Computed values

r²SCAN predicts that Ga₂O₇Si₂ (C2/m) has a density of 4.47 g/cm³, an energy above competing phases of 60 meV/atom and a cohesive energy of 5.71 eV/atom.
r2SCAN+rVV10 gives CuGaSiTe₄ (Pc) a calculated band gap of 1.03 eV.
r²SCAN gives AlCo₄Y (Cccm) a calculated band gap of 0.00 eV.
r²SCAN gives CdK₂S₄Th (P2/m) a shear modulus of 20 GPa and a Young's modulus of 52 GPa.
r2SCAN+U predicts that Al₄GeNiO₉ (Cc) has an energy of formation of -2.79 eV/atom.
r²SCAN gives Al₁₃Ga₈Li₈Mg₂N₃₁SiSr₈ (P1) an energy above competing phases of 40 meV/atom.
r²SCAN predicts that O₉Sr₄Ta₂ (P-3c1) has a volume of 15.3 Å³/atom.
r2SCAN+rVV10 predicts that BiNaSe₂ (Fd-3m) has an energy of formation of -0.86 eV/atom.